Calculated properties

crystal; space group; case; theory; remark; result
Zn2SeTe; P3m1; -3.6% uniaxial strain along [0001], other dimensions held; PET-OMat-S+D3(BJ) (machine-learned potential); -; "energy relative to the unstrained cell 11.57 meV/atom; uniaxial stress, positive in tension -4.115 GPa"
wurtzite SiGe; No. 186; +1% biaxial strain in the (0001) plane; DFT-LDA; -; "energy relative to the unstrained cell 2.635 meV/atom; mean in-plane stress, positive in tension 2.020 GPa"
Hf₂S₃O; No. 4; -1.2% biaxial strain in the (001) plane; PET-MAD-S 1.6 (machine-learned potential); -; "energy relative to the unstrained cell 3.215 meV/atom; mean in-plane stress, positive in tension -2.342 GPa"
LaTa₃O₉; No. 12; -1.6% uniaxial strain along [001]; SevenNet-0 (machine-learned potential); -; "energy relative to the unstrained cell 1.823 meV/atom; uniaxial stress, positive in tension -2.478 GPa"
α-cristobalite silicon dioxide; -; +2% uniaxial strain along [110]; Vashishta (force field); -; "energy relative to the unstrained cell 0.862 meV/atom; uniaxial stress, positive in tension 1.007 GPa"
InGaAsSb; No. 25; +1.2% biaxial strain in the (100) plane; PBE+D3; -; "energy relative to the unstrained cell 2.706 meV/atom; mean in-plane stress, positive in tension 1.256 GPa"
Ba₂SrCaTi₄O₁₂; No. 139; -3% biaxial strain in the (110) plane, other dimensions held; rigid-ion Morse (force field); -; "energy relative to the unstrained cell 30.67 meV/atom; mean in-plane stress, positive in tension -14.36 GPa"
MoSeTe; No. 156; +0.75% biaxial strain in the (0001) plane; PBE+D3(BJ); -; "energy relative to the unstrained cell 1.304 meV/atom; mean in-plane stress, positive in tension 1.371 GPa"
InGaAs2; P3m1; +1.5% biaxial strain in the (11-20) plane; DFT (PBEsol); -; "energy relative to the unstrained cell 4.073 meV/atom; mean in-plane stress, positive in tension 1.778 GPa"
PdNi₇; No. 47; +1.5% biaxial strain in the (001) plane, other dimensions held; MEAM (force field); -; "energy relative to the unstrained cell 6.622 meV/atom; mean in-plane stress, positive in tension 5.916 GPa"
cubic barium titanium oxide; -; +3.6% shear strain between [001] and [110]; MS2; -; "energy relative to the unstrained cell 6.645 meV/atom; shear stress 4.662 GPa"
SrPbZrTiO₆; No. 216; +3.6% biaxial strain in the (001) plane, other dimensions held; DFT (PBE); -; "energy relative to the unstrained cell 37.30 meV/atom; mean in-plane stress, positive in tension 11.34 GPa"
TaTi2C2Si; P3m1; +1.5% shear strain between [1-100] and [11-20]; MACE-MPA-0 (machine-learned potential); -; "energy relative to the unstrained cell 1.172 meV/atom; shear stress 2.041 GPa"
GaAl₃O₆; No. 148; -1.5% uniaxial strain along [0001]; CHGNet 0.3.0 (machine-learned potential); -; "energy relative to the unstrained cell 1.821 meV/atom; uniaxial stress, positive in tension -4.191 GPa"
YInGeSiO7; P1; +2% biaxial strain in the (001) plane; DFT (PBE); -; "energy relative to the unstrained cell 5.717 meV/atom; mean in-plane stress, positive in tension 3.570 GPa"
Cd3Zn5S8; P3m1; +1% uniaxial strain along [1-100]; DFT (PBEsol); -; "energy relative to the unstrained cell 0.380 meV/atom; uniaxial stress, positive in tension 0.698 GPa"
SrBaZr₂O₆; No. 123; -0.75% uniaxial strain along [100]; DFT (PBEsol); -; "energy relative to the unstrained cell 0.865 meV/atom; uniaxial stress, positive in tension -2.360 GPa"
PbGe₅; No. 4; +1% biaxial strain in the (001) plane; DFT (PBEsol); doubtful; energy relative to the unstrained cell 1.248 meV/atom
Ga2AlPAs2; P3m1; -1.2% uniaxial strain along [0001]; DFT (PBE); -; "energy relative to the unstrained cell 1.338 meV/atom; uniaxial stress, positive in tension -1.577 GPa"
PdNi₃Si₄; No. 6; +3% biaxial strain in the (001) plane, other dimensions held; PET-OMat-S (machine-learned potential); -; "energy relative to the unstrained cell 23.83 meV/atom; mean in-plane stress, positive in tension 9.125 GPa"
In₂Ga₂SeTe₃; No. 42; -3% biaxial strain in the (100) plane; DFT (r2SCAN); -; "energy relative to the unstrained cell 7.686 meV/atom; mean in-plane stress, positive in tension -1.431 GPa"
SnPbS2; P4/mmm; +1.5% shear strain between [110] and [001]; DFT (PBEsol); -; "energy relative to the unstrained cell 0.330 meV/atom; shear stress 0.287 GPa"
2H-copper gallium oxide; -; +2% biaxial strain in the (0001) plane; DFT (PBE); -; "energy relative to the unstrained cell 6.601 meV/atom; mean in-plane stress, positive in tension 4.751 GPa"
GeSi₇C₈; No. 160; +1.6% biaxial strain in the (0001) plane, other dimensions held; PET-OMat-S (machine-learned potential); -; "energy relative to the unstrained cell 9.099 meV/atom; mean in-plane stress, positive in tension 8.223 GPa"
Pb2TiTaO6; P4/mmm; -0.8% uniaxial strain along [110]; MACE-MPA-0 (machine-learned potential); -; "energy relative to the unstrained cell 0.494 meV/atom; uniaxial stress, positive in tension -1.502 GPa"
GaAlSb₂; No. 12; -1% biaxial strain in the (001) plane; DFT (PBE); doubtful; energy relative to the unstrained cell 1.926 meV/atom
HfNbNO₃; No. 4; -0.5% biaxial strain in the (001) plane; SevenNet-l3i5 (machine-learned potential); -; "energy relative to the unstrained cell 0.659 meV/atom; mean in-plane stress, positive in tension -1.851 GPa"
BiSbSe3; -; sheet, -2% uniaxial strain along a shortest lattice vector; PET-OMAD-S (machine-learned potential); -; "energy relative to the unstrained cell 1.698 meV/atom; uniaxial stress, positive in tension -0.985 N/m"
ZnSiN₂ (zinc silicon nitride); No. 160; +1.2% biaxial strain in the (0001) plane; DFT-LDA; -; "energy relative to the unstrained cell 3.913 meV/atom; mean in-plane stress, positive in tension 5.006 GPa"
InAl3P2As2; Pmm2; +1.5% biaxial strain in the (010) plane; GFN1-xTB (tight binding); -; "energy relative to the unstrained cell 3.380 meV/atom; mean in-plane stress, positive in tension 1.655 GPa"
wurtzite cadmium(II) sulfide; No. 186; +4.5% shear strain between [0001] and [1-100]; CHGNet 0.3.0 (machine-learned potential); -; "energy relative to the unstrained cell 1.230 meV/atom; shear stress 0.400 GPa"
NiAuIn₂; No. 10; +1.5% biaxial strain in the (100) plane; DFT (PBEsol); doubtful; energy relative to the unstrained cell 2.982 meV/atom